Task: estimate the PBEsol+U result for Y2MgRhO6 in P21/c, monoclinic.
Answer: static εr 19.6

Task: estimate the r²SCAN result for ZrTa2N in P4/nmm, tetragonal.
Answer: root mean square atomic displacement (Zr, ∥ c, 298 K) 0.061 Å, Zr RMS displacement ⊥ c at 298 K 0.060 Å, root mean square atomic displacement (Ta, ∥ c, 298 K) 0.060 Å, Ta RMS displacement ⊥ c at 298 K 0.061 Å, root mean square atomic displacement (N, ∥ c, 298 K) 0.064 Å and N RMS displacement ⊥ c at 298 K 0.067 Å

Q: What does HSE06 with spin–orbit coupling give for SrZn2Sb2 in P-3m1, trigonal?
A: The ratio of a-axis electrical conductivity to relaxation time at room temperature without doping is 0.13 ×10¹⁸ per Ω m s, the ratio of a-axis electrical conductivity to relaxation time at 600 K without doping is 1.4 ×10¹⁸ per Ω m s, the ratio of a-axis electrical conductivity to relaxation time at 900 K without doping is 3.9 ×10¹⁸ per Ω m s, the intrinsic electrical conductivity in the c direction divided by the relaxation time at room temperature is 0.044 ×10¹⁸ per Ω m s, the intrinsic electrical conductivity in the c direction divided by the relaxation time at 600 K is 0.36 ×10¹⁸ per Ω m s and the intrinsic electrical conductivity in the c direction divided by the relaxation time at 900 K is 1.0 ×10¹⁸ per Ω m s.

Q: What does r²SCAN with spin–orbit coupling give for valence-band holes in LaB2O4Cl in P-1, triclinic?
A: The absolute Seebeck coefficient S(T = 900 K) at doping level N = 1e+18 cm⁻³ is 762 μV K⁻¹, the absolute Seebeck coefficient S(T = 900 K) at doping level N = 1e+19 cm⁻³ is 563 μV K⁻¹, the absolute Seebeck coefficient S(T = 900 K) at doping level N = 1e+20 cm⁻³ is 365 μV K⁻¹ and the absolute Seebeck coefficient S(T = 900 K) at doping level N = 1e+21 cm⁻³ is 163 μV K⁻¹.

Task: estimate the r²SCAN with spin–orbit coupling result for iridium(III) sulfide in Pbcn, orthorhombic (remark: The undoped crystal's own electrons and holes change the coefficient by 10 μV/K or more up to 10¹⁸ per cm³ at 900 K, and the second set's often at heavier doping and lower temperature too. Those values hang on the gap, and on giving electrons and holes the same relaxation time. r2SCAN usually makes a gap too narrow. HSE06 gives these bands a gap of 1.70 eV).
Answer: thermopower S (undoped, T = 600 K) 142 μV K⁻¹ and thermopower S (undoped, T = 900 K) 114 μV K⁻¹

Q: What does HSE06 with spin–orbit coupling give for valence-band holes in tetragonal indium monotelluride?
A: The absolute Seebeck coefficient S(T = 600 K) at doping level N = 1e+18 cm⁻³ is -46 μV K⁻¹, the absolute Seebeck coefficient S(T = 600 K) at doping level N = 1e+19 cm⁻³ is 96 μV K⁻¹ and the absolute Seebeck coefficient S(T = 600 K) at doping level N = 1e+20 cm⁻³ is 92 μV K⁻¹.

Task: estimate the r²SCAN result for Cd2SnSiP4 in I-4, tetragonal (remark: signs depend on the cell's orientation).
Answer: piezoelectric modulus d14 3.4 pC/N, piezoelectric modulus d15 0.0 pC/N, piezoelectric modulus d31 -0.6 pC/N and piezoelectric modulus d36 0.0 pC/N

Q: What does HSE06 with spin–orbit coupling give for valence-band holes in LaY15O24 in C2, monoclinic (remark: The holes are so heavy that they may hop rather than move in bands, which the calculation assumes)?
A: The absolute Seebeck coefficient S(T = 900 K) at doping level N = 1e+18 cm⁻³ is 832 μV K⁻¹, the absolute Seebeck coefficient S(T = 900 K) at doping level N = 1e+19 cm⁻³ is 633 μV K⁻¹, the absolute Seebeck coefficient S(T = 900 K) at doping level N = 1e+20 cm⁻³ is 435 μV K⁻¹ and the absolute Seebeck coefficient S(T = 900 K) at doping level N = 1e+21 cm⁻³ is 239 μV K⁻¹.